According to HSE06+D3, TiBe12 in I4/mmm has a net magnetization of 0.00 μ_B/atom.

At the RPBE level, molybdenum sesquisulfide (Mo₂S₃) in P2₁/m shows a net magnetization of 0.00 μ_B/atom.

According to DFT-LDA, Fe1 Ti1 in Pm3̄m has a net magnetization of 0.00 μ_B/atom.

At the AM05 level, pyrophanite (manganese titanate) (remark: in its own antiferromagnetic order) shows a net magnetization of 0.00 μ_B/atom.

According to revTPSS, Cd1 Cu1 O6 Se2 in P2₁/c (remark: in its own antiferromagnetic order) has a net magnetization of 0.00 μ_B/atom.

According to HSE06+D3, LiCrGe2O6 in P21/c (remark: in its own antiferromagnetic order) has a net magnetization of 0.00 μ_B/atom.

At the HSE06 hybrid DFT level, CdI2-type vanadium(II) chloride in P3̄m1 (remark: in its own antiferromagnetic order) shows a net magnetization of 0.00 μ_B/atom.

At the AM05 level, potassium ferrite (KFeO₂) in Pbca (remark: in its own antiferromagnetic order) shows a net magnetization of 0.00 μ_B/atom.